Simulation summary

With optB88-vdW//rev-vdW-DF2, we obtain for RhCl(CO)2 adsorbed on the Rh(211) surface precovered with 10.3 × 10^14 B atoms/cm² (1.07 nm² cell) (remark: the same calculation in rev-vdW-DF2 missed its lab check on clean surfaces; it may split as it lands; an adsorbed state may be short-lived) a change in adsorption energy relative to the clean surface (positive = weaker binding) of 0.30 eV.

Calculations on atomic O adsorbed on Ir(211) precovered with 1.6 (Cp) per nm² (1.82 nm² cell) with RPBE//rev-vdW-DF2 (remark: the same calculation in rev-vdW-DF2 missed its lab check on clean surfaces; the clean surface's cell may differ in width) yield a change in adsorption energy relative to the clean surface (positive = weaker binding) of 0.03 eV.

With rev-vdW-DF2, we obtain for MoCl4 adsorbed on the Mo(321) surface precovered with 7.2 × 10^14 CH3/cm² (1.11 nm² cell) (remark: this method missed its lab check on clean surfaces; the layer rearranges into a higher form than its reference, and a lower one may exist; an adsorbed state may be short-lived; it may split as it lands; the search may have missed a lower arrangement of the layer) a change in adsorption energy relative to the clean surface (positive = weaker binding) of 2.82 eV.

Calculations on adsorbed N2O on Ru(0001) bearing 2.9 preadsorbed trimethylenemethane (tmm) units per nm² (1.02 nm² cell, tmm: trimethylenemethane) with optB88-vdW//rev-vdW-DF2 (remark: the same calculation in rev-vdW-DF2 missed its lab check on clean surfaces; an adsorbed state may be short-lived) yield a change in adsorption energy relative to the clean surface (positive = weaker binding) of 0.17 eV.

With rev-vdW-DF2, we obtain for SiH2I2 adsorbed on the Co/Si-terminated (100) surface of CoSi at an acetylacetonate precoverage of 2.6 nm⁻² (1.56 nm² cell, acac: acetylacetonate) (remark: this method missed its lab check on clean surfaces; it may split as it lands; an adsorbate has partly split; an adsorbed state may be short-lived; the clean surface's cell may differ in width) a change in adsorption energy relative to the clean surface (positive = weaker binding) of 1.40 eV.

With RPBE//rev-vdW-DF2, we obtain for Si3H8 adsorbed on Si-terminated IrSi(011) (b < a < c) precovered with 7.6 Cl nm⁻² (1.57 nm² cell) (remark: the same calculation in rev-vdW-DF2 missed its lab check on clean surfaces; an adsorbed state may be short-lived; it may split as it lands; it binds differently on the clean surface) a change in adsorption energy relative to the clean surface (positive = weaker binding) of -0.21 eV.

With RPBE//rev-vdW-DF2, we obtain for HCN adsorbed on Si-terminated NbSi2(10-12) precovered with 3.9 Si per nm² (1.53 nm² cell) (remark: the same calculation in rev-vdW-DF2 missed its lab check on clean surfaces; the search may have missed a lower arrangement of the layer; the clean surface was searched harder than the layer) a change in adsorption energy relative to the clean surface (positive = weaker binding) of 0.69 eV.

With rev-vdW-DF2, we obtain for Ni(EtCp) adsorbed on Ni/Si-terminated NiSi(111) precovered with 1.3 (EtCp) per nm² (1.54 nm² cell) (remark: this method missed its lab check on clean surfaces; the clean surface's cell may differ in width) a change in adsorption energy relative to the clean surface (positive = weaker binding) of 0.34 eV.